Calculated properties

rev-vdW-DF2 run on substitutional Ti at the Ni site 1.6 Å below the Ni/Si-terminated NiSi(010) surface, axis convention b < a < c (remark: a host atom moved far off its site) finished: Ti height above the topmost atoms of the clean surface = -1.04 Å, off-centre displacement of the titanium atom = 0.64 Å, nearest-neighbor Ti–Si distance = 2.52 Å, nearest-neighbor Ti–Ni distance = 2.61 Å, AIM atomic charge q_Ti = 1.15 e, max. host atom displacement = 1.21 Å